Within PBE+D4, the (10-11) facet of Au4Ag in R-3m, No. 166 (film thickness 5.0 Å) is found to have a density of states within about 0.2 eV of the Fermi level of 0.322 states/eV per atom.
Within MACE-MPA-0 (machine-learned potential), HfSi3O8 in Immm (remark: doubtful: the cell and its end members may not have kept one structure) is found to have an energy of mixing from SiO2 and HfO2 in the P42/mnm structure of 128.6 meV/atom.
Within SCAN, the (110) facet of NaCl-type SnSe (film thickness 12.6 Å) is found to have a surface energy of 0.19 J/m2.
Within HSE06+D3(BJ), a Cd-for-In substitution (site 2 of 2) in In2BAlN4 in I-4, No. 82 (1 in every 10 substituted) is found to have a computed widest gap near the Fermi level of 1.613 eV, a computed gap between filled and empty levels of 0.345 eV, a net spin moment of the cell of 1 μB and a largest spin moment on one atom of 0.122 μB.
Within r²SCAN0, beta-Si3N4 in P63/m is found to have a computed widest gap near the Fermi level of 6.992 eV and a computed gap between filled and empty levels of 6.992 eV. Measurements on Si3N4 (amorphous) find a band gap of 5.0 eV (298 K).
Within PET-OMat-S+D3(BJ) (machine-learned potential), Si5GeN8 in I-4, No. 82 is found to have an energy of mixing from Ge3N4 and Si3N4 in the I-43d structure of 4.404 meV/atom.
Within MACE-MPA-0 (machine-learned potential), neutral interstitial Pa in Pa3Sb4 in I-43d, No. 220 (28-atom cell, Sb-rich growth conditions) is found to have a formation energy of 4.70 eV.
Hf3ZrS4Se4 in P3m1, No. 156 was studied in r²SCAN+rVV10 (remark: doubtful: it includes the strain energy of another functional's geometry), where its formation energy equals -1.71 eV/atom.
Within DFT (r2SCAN), the (100) facet of YRh2Si2 in I4/mmm, No. 139 (film thickness 6.0 Å) is found to have a surface energy of 2.08 J/m2.
A neutral Ta vacancy in VTaNbC3 in P-1 (24-atom cell) was studied in DFT-PBEsol, where its mean outward shift of the defect site's first shell of neighbours equals 0.016 Å and its largest shift of a host atom equals 0.095 Å.
Within PBE+D3(BJ), an atomically thin sheet of InGaO2 in P3m1, No. 156 (thickness 1 layer) is found to have a mean distance to the nearest neighbour of 1.985 Å, a height between the outermost atoms of 3.858 Å and a lattice constant a of 3.202 Å.
Within PET-OMat-S (machine-learned potential), PtPd5Si3 in Amm2, No. 38 is found to have a shear modulus (Hill average) of 53.52 GPa, a Young's modulus (Hill average) of 145.9 GPa, a Poisson's ratio (Hill average) of 0.363, a longitudinal speed of sound in a polycrystal of 4.916 km/s, a transverse speed of sound in a polycrystal of 2.279 km/s and an elastic Debye temperature of 313.2 K.
Neutral interstitial N in ScAlN2 in P4/mmm, No. 123 (32 atoms per supercell) was studied in DFT (r2SCAN), where its net spin moment of the cell equals 1 μB and its largest spin moment on one atom equals 0.161 μB.
The (11-20) facet of hexagonal MgB2 (film thickness 6.2 Å) was studied in PBE+D3(BJ), where its work function equals 4.36 eV.
Neutral antisite S on the Se sublattice in Li3PS2Se2 in Fmm2, No. 42 (32 atoms per supercell) was studied in DFT-PBE, where its mean outward shift of the defect site's first shell of neighbours equals -0.105 Å and its largest shift of a host atom equals 0.136 Å.
Within SevenNet-0 (machine-learned potential), a neutral vacancy on the Mn sublattice (next to 4 Mn and 4 Si) in D03 Mn3Si (32-atom cell, Si-rich growth conditions) is found to have a formation energy of 0.79 eV.